Simulation summary

| crystal | case | functional | remark | result |
|---|---|---|---|---|
| gas-phase reaction Ca(MeCp)2 → Ca(MeCp) + MeCp | - | ωB97M-V//PBE0-D3(BJ) | not checked against measurements | bond dissociation enthalpy (BDE) at 298 K 386.4 kJ/mol; reaction free energy at 298 K and 1 bar 330 kJ/mol; reaction free energy at 500 K and 1 bar 289 kJ/mol; reaction free energy at 700 K and 1 bar 248 kJ/mol |
| a-InGaZnO4 (low density, 4.75 g/cc) | In atom (bonded to 5 O at 2.02 to 2.40 Å), undefected host, quenched structure no. 7 | LAK on r2SCAN geometries | such values missed their lab check, which had only other elements; a learned potential made the glass | ¹¹⁵In nuclear quadrupole coupling constant (C_Q) 216 MHz |
| amorphous Si3N4, surface groups: 4.3 NH2/nm² + 4.3 NH/nm² | reaction tBuCOOH → O2CtBu* + H* (by O-H scission, opening one of the surface's Si-N bonds; tBuCOOH = pivalic acid), 1.16 nm² surface unit cell, gas-phase pressure of 10 Pa | transition-state theory on ωB97M-V//r2SCAN+rVV10 | r2SCAN+rVV10 missed its lab check on sticking probabilities; its edge-sharing tetrahedra may be unusually reactive; one patch of a glass that a learned potential made; the slab has a lower form | Ea(from adsorbed state, 250 °C) in the Arrhenius rate law 0.42 eV; log10 k_fwd (k_fwd in s⁻¹, adsorbed reactant) at 250 °C 8.3; common logarithm of the rate coefficient for the reverse process (per second) at 250 °C 4.6; log10 of the forward turnover frequency in s⁻¹ at 250 °C, neglecting the reverse reaction 3.8 |
| rutile SnO2 | Au_Sn, charge state +1, free-carrier scattering neglected, defect concentration 1 × 10²⁰ cm⁻³, directionally averaged | HSE06 (partly with r2SCAN force constants) + T-matrix and Boltzmann transport | the same calculation in r2SCAN missed its lab check on dopants that give free carriers; the defect's scattering is probably a little low | κ_lat at 300 K with boundary scattering (L = 20 nm) 11.1 W/mK; κ_lat at 300 K with boundary scattering (L = 100 nm) 20.5 W/mK; κ_lat at 300 K with boundary scattering (L = 1000 nm) 32.1 W/mK |
| gas-phase reaction Ti(NMe2)3(hmds) → Ti(NMe2)3 + hmds | hmds: bis(trimethylsilyl)amido | ωB97M-V//PBE0-D3(BJ) | not checked against measurements | bond dissociation enthalpy (BDE) at 298 K 403.3 kJ/mol; reaction free energy at 298 K and 1 bar 333 kJ/mol; reaction free energy at 500 K and 1 bar 285 kJ/mol; reaction free energy at 700 K and 1 bar 239 kJ/mol |
| SiO2(0001) (α-quartz, initially bare, Si-O-Si terminated) after O → 2 Cl substitution at 3.5 sites/nm² | removal of one surface atom as SiCl4(g), surface unit cell of 1.44 nm² | RPBE//r2SCAN+rVV10 | not checked against measurements; a rebuilt layer, which a real surface needn't reach; an upper bound | energy of removal at the most favourable site found, using surface ligands where any are needed 2.86 eV |
| single adatom of Mo on Ta(110) with one quarter of its top-layer sites taken by Cu | - | transition-state theory on PBEsol with r2SCAN+rVV10's prefactor | not checked against measurements; the added element's arrangement is assumed; the prefactor is assumed, and may be tenfold off | Γex per path for adatom exchange with a surface atom at 25 °C 1000 s⁻¹; Γex per path for adatom exchange with a surface atom at 100 °C 93000 s⁻¹; Γex per path for adatom exchange with a surface atom at 250 °C 1.6e+07 s⁻¹; Γex per path for adatom exchange with a surface atom at 400 °C 2.7e+08 s⁻¹ |
| the gas-phase dissociative electron attachment e⁻ + GeH2(NH3) → GeH(NH3) + H⁻ | - | PBE0-D3(BJ)//ωB97X-D3(BJ) | not checked against measurements | 0 K thermochemical threshold energy 2.31 eV |